Crystal; Case; Theory; Remark; Result
amorphous HfO2 film surface with an areal OH density of 6.7/nm²; "reaction O-H* + HfCl4 → O-HfCl3* + HCl at a full inhibitor layer of benzotriazole (bound by benzotriazole + OH* → C6H4N3* + H2O; 4.2 per nm²), less one molecule per cell,, slab cell with a surface area of 1.19 nm²"; ωB97M-V//r2SCAN+rVV10; "not checked against measurements; one patch of a glass that a learned potential made"; reaction energy from the separated reactants to the separated products -0.91 eV
bare W(110); "reaction WF6 → WF5* + F* at a full inhibitor layer of bis(dimethylamino)dimethylsilane (bound by SiMe2(NMe2)2 → SiC4H12N* + C2H6N*; 1.3 per nm²), less one molecule per cell,, 1.48 nm² cell"; r2SCAN+rVV10; "not checked against measurements; other bonds change too"; E(adsorbed products) − E(separated reactants) -4.53 eV
bare molybdenum(110); "reaction [C4H9S]* + AlCl3 → Cl* + [C4H9S]AlCl2* at a full inhibitor layer of butanethiol (bound by BuSH → C4H9S* + ½ H2; 5.9 per nm²), less one molecule per cell,, slab cell with a surface area of 1.54 nm²"; r2SCAN+rVV10; "not checked against measurements; other bonds change too"; E(adsorbed products) − E(separated reactants) -1.98 eV
bare ruthenium(0001); "reaction Ru(tmm)(CO)3 → Ru(tmm)(CO)2* + CO* (Ru(tmm)(CO)3 = tricarbonyl(trimethylenemethane)ruthenium) at a full inhibitor layer of acetone (bound by acetone → C3H5O* + ½ H2; 4.4 per nm²), less one molecule per cell,, slab cell with a surface area of 1.57 nm²"; rev-vdW-DF2//r2SCAN+rVV10; "not checked against measurements; the inhibitors move aside, over an unknown barrier"; E(adsorbed products) − E(separated reactants) -1.50 eV